Computed values

Compound  Case  Method  Remark  Result
amorphous Ga-Zn-O with Ga:Zn = 2:1  O atom (bonded to 2 Ga and 1 Zn; 2.66 Å from the defect) at an O vacancy holding two H (charge 0; as two H on metals; the missing O was bonded to 2 Ga and 1 Zn; nearest metals Ga at 1.7 Å, Ga at 1.9 Å, Zn at 2.0 Å, Zn at 3.0 Å and Ga at 3.1 Å)  HSE06 on r²SCAN geometries  such values missed their lab check; a learned potential made the glass  quadrupole coupling C_Q of ¹⁷O 5.44 MHz
amorphous In-Zn-O with In:Zn = 1:3  Zn atom (bonded to 5 O; 3.51 Å from the defect) at interstitial H (charge +1; as a hydroxyl; nearest metals Zn at 2.3 Å, Zn at 2.5 Å, In at 2.8 Å, In at 2.8 Å and In at 3.0 Å)  r2SCAN meta-GGA  such values missed their lab check; a learned potential made the glass; includes a lasting rearrangement of the glass  quadrupole coupling C_Q of ⁶⁷Zn 7.4 MHz; field-gradient asymmetry η 0.84
vacuum-separated ZrO2 (001) slab containing 6 cation layers and constructed from the monoclinic structure (space group P21/c)  dopants in the middle layers: 1 Sn for Zr in a bare 2×1 cell of 54 Å²  PBEsol on r²SCAN+rVV10 geometries  not checked against measurements  solution energy (taking up rutile SnO2 and giving off monoclinic ZrO2) 0.327 eV per Sn; magnitude of the change on doping in the vacuum-level step 0.18 eV
MoOCl4* → MoOCl3* + Cl* on Mo(110) precovered with 10.7 O/nm²  simulation cell of 1.12 nm² in the surface plane  harmonic transition-state theory on rev-vdW-DF2  this method missed its lab check on clean surfaces' barriers; the layer rearranges into a higher form than its reference, and a lower one may exist; an adsorbed state may be short-lived; it may split as it lands; a ligand has nearly left the adsorbed molecule; the layer has a lower arrangement that the search missed; the barrier may be far too high, as the path may not begin at the reactant's lowest pose; a lower path, on which other bonds change too, may exist  log10 of the backward rate constant in s⁻¹ (300 °C, per site at unit coverages) -5.2